With LDA, we obtain for a Ni(Au) center in L12 AuCu3 (1 of 8 replaced) a mean density of states in a window of roughly ±0.4 eV centred on E_F of 0.295 states/eV per atom.

With HSE06+D3(BJ), we obtain for a neutral Mo vacancy (site 3 of 3) in Mo3VS5Se3 in P3m1 (36-atom cell) (remark: doubtful: the cells may be in different spin or electronic states, so their differences needn't come from the stated change) a mean density of states in a window of roughly ±0.4 eV centred on E_F of 0.136 states/eV per atom, a spin polarisation near the Fermi level of -5.68 % and a total magnetization of the cell of 3.737 μB.

Calculations on a neutral Ni vacancy (12-fold site) in Ni5InTe in P4/mmm (28-atom cell) with r2SCAN yield a mean density of states in a window of roughly ±0.4 eV centred on E_F of 0.575 states/eV per atom.

With r2SCAN+SOC, we obtain for a Hf(Zr) center (8-fold site) in Zr5Ge3N in P6_3/mcm (10% Hf-doped) a mean density of states in a window of roughly ±0.4 eV centred on E_F of 0.425 states/eV per atom.

Calculations on a Br(Te) center (4-fold site) in Pd3Te4 in C2/m (1 of 16 replaced) with r2SCAN yield a mean density of states in a window of roughly ±0.4 eV centred on E_F of 0.503 states/eV per atom.

With r2SCAN-L, we obtain for a Re(Cr) center in C11b Cr2Al (1 of 18 replaced) a mean density of states in a window of roughly ±0.4 eV centred on E_F of 0.748 states/eV per atom.

Calculations on a neutral Va(Ti) center in TiVSi4 in C2/m (36-site supercell) with r2SCAN yield a mean density of states in a window of roughly ±0.4 eV centred on E_F of 0.354 states/eV per atom.

Calculations on a Mn(V) center in C15 TaV2 (1 of 16 replaced) with AM05 yield a mean density of states in a window of roughly ±0.4 eV centred on E_F of 1.197 states/eV per atom.